In5GaN3Sb3 [Pmm2] / SevenNet-l3i5 (machine-learned potential) (remark: without LO-TO splitting) / highest Γ-point phonon frequency 388 cm⁻¹
Mg2Cd3AuCu2 [C222] / GGA-PBEsol (remark: without LO-TO splitting) / highest Γ-point phonon frequency 274 cm⁻¹
B3AlP4 [Amm2] / PET-OMat-S (machine-learned potential) (remark: without LO-TO splitting) / highest Γ-point phonon frequency 727 cm⁻¹
Pt5Ag [P-62m] / EAM (force field) (remark: without LO-TO splitting) / highest Γ-point phonon frequency 180 cm⁻¹
calcium scandate (CaSc2O4) [Fd-3m] / CAM-B3LYP (remark: without LO-TO splitting) / highest Γ-point phonon frequency 651 cm⁻¹
C6H3I3 [P212121], at 4.5 GPa / PET-MAD-S 1.6+D3(BJ) (machine-learned potential) (remark: without LO-TO splitting) / highest Γ-point phonon frequency 3235 cm⁻¹
P4SO6 [P2_1/c] / PET-OMat-S+D3(BJ) (machine-learned potential) (remark: without LO-TO splitting) / highest Γ-point phonon frequency 915 cm⁻¹
TaHf7 [I4/mmm] / PET-MAD-S 1.6 (machine-learned potential) (remark: without LO-TO splitting) / highest Γ-point phonon frequency 130 cm⁻¹
Cr3Au [Cmmm] / SevenNet-0 (machine-learned potential) (remark: not the ground state; without LO-TO splitting) / highest Γ-point phonon frequency 280 cm⁻¹
CdMg3S3Te [R3m] / N12 (remark: without LO-TO splitting) / highest Γ-point phonon frequency 322 cm⁻¹
Sr4Ir4Ga2SnGe [I4mm] / PET-OMAD-S (machine-learned potential) (remark: without LO-TO splitting) / highest Γ-point phonon frequency 219 cm⁻¹
Hf3Nb3Ir2 [Pmm2] / PET-OMat-S (machine-learned potential) (remark: without LO-TO splitting) / highest Γ-point phonon frequency 291 cm⁻¹
LuOs2Ge2 [I4/mmm] / r²SCAN (remark: without LO-TO splitting) / highest Γ-point phonon frequency 292 cm⁻¹
Hg3Zn2Se2Te3 [Imm2] / PET-OMat-S (machine-learned potential) (remark: without LO-TO splitting) / highest Γ-point phonon frequency 182 cm⁻¹
LaPtAl2 [Cmcm] / SevenNet-0 (machine-learned potential) (remark: without LO-TO splitting) / highest Γ-point phonon frequency 300 cm⁻¹
Y2ScBiS6 [C2/m] / SevenNet-0 (machine-learned potential) (remark: without LO-TO splitting) / highest Γ-point phonon frequency 295 cm⁻¹